Calculated properties

Compound, Space group, Case, Theory, Peak position of the acceptor luminescence band [eV], Classical carrier capture barrier ΔE_b [eV]
WIrBiO6, "Pna21, no. 33", Nb_W, "the study of a defect (r2SCAN, against HSE06's band edges, with one trapped carrier's self-interaction removed)", 1.83, 3.09
V4Rh3AlO16, "C2/m, no. 12", Si_V, "the study of a defect (r2SCAN, against HSE06's band edges)", 1.36, 3.44